We ran r2SCAN on N substituting for O (2-fold site) in NiV2O6 (Amm2) (4.17% N) and found that its total spin magnetic moment of the cell is 9 Bohr magnetons and its maximum local spin moment is 1.734 Bohr magnetons.
We ran r2SCAN on Cd$_2$Mg$_3$Se$_3$Te$_3$Zn (No. 8) and found that its incompressibility is 46 GPa.
We ran PBEsol on a neutral Ta vacancy defect (Vac$_\text{Ta}$) in a sheet of Se$_6$TaZr$_2$ (36-atom host supercell) and found that its work function Φ is 5.50 eV.
When Al$_3$Rh$_2$Ti (No. 123) is calculated with PET-OMAD-S (machine-learned potential), the formation energy per atom is -0.84 eV per atom.